DFT results

| compound | system | functional | remark | core-level Zn 2p3/2 binding energy (from the vacuum level of the adsorbate-free surface, calibrated to one measured line) [eV] |
|---|---|---|---|---|
| hydroxylated wurtzite ZnO(0001) with a bridging OH density of 5.6 × 10¹⁴ cm⁻² | Zn atom (in HOZn; bonded to O, and to 2 O of the surface) of the adsorbed product of the step O-ZnMe* + H2O → O-Zn(OH)* + CH4 (earlier: ZnMe2 binds at O-H and loses Me as CH4), adsorbed at an areal density of 0.92/nm² | r2SCAN ΔSCF on r2SCAN+rVV10 geometries | its lab check passed, but had no case like this; the slab has an unscreened polarization field; the slab's own field lowers the top's lines by roughly 0.2 eV against the substrate's; its calibration, in a metal, may not carry over; the product may have lower forms | 1025.14 |